Calculated properties

## Nb5P3N in P63/mcm
DFT (r2SCAN) results
enthalpy of formation: -0.94 eV per atom

## strontium iron oxide Sr4Fe4O11 in Cmmm
r2SCAN+U results
enthalpy of formation: -2.33 eV per atom

## FeVO(PO4) in P-1
r2SCAN+U results
enthalpy of formation: -2.31 eV per atom

## cesium perchlorate in P21/m
r2SCAN+rVV10 results
enthalpy of formation: -0.81 eV per atom
experimental value: CsClO4 (Pnma): formation enthalpy = -443.1 kJ/mol (298 K)

## V3MnB2 in Amm2
DFT (r2SCAN) results
enthalpy of formation: -0.61 eV per atom

## CrRu2Be in Fm-3m
DFT (r2SCAN) results
enthalpy of formation: -0.11 eV per atom

## uranium iron silicide U4FeSi3 in I4/mcm
DFT (r2SCAN) results
enthalpy of formation: -0.33 eV per atom

## La5Ni24Rh2Ir6 intermetallic in P6/mmm
DFT (r2SCAN) results
enthalpy of formation: -0.26 eV per atom

## Y2NCl3 in C2/c
DFT-PBE results
enthalpy of formation: -2.15 eV per atom

## samarium cobaltite perovskite
DFT-PBE results
enthalpy of formation: -2.22 eV per atom

## Ba5Bi2O9Cl2 in R32
DFT (r2SCAN) results
enthalpy of formation: -2.28 eV per atom

## titanium tantalum carbide TiTa2C3 in P63/mmc
DFT (r2SCAN) results
enthalpy of formation: -0.77 eV per atom

## calcium copper oxide CaCuO2 in Cmcm
DFT (r2SCAN) results
enthalpy of formation: -1.99 eV per atom

## AgP4Br in P21
DFT (r2SCAN) results
enthalpy of formation: -0.15 eV per atom

## Li3Y2AsP2 in R-3m
DFT (r2SCAN) results
enthalpy of formation: -1.33 eV per atom

## lithium nickel hydride LiNiH3 in Pm-3m
DFT (r2SCAN) results
enthalpy of formation: -0.29 eV per atom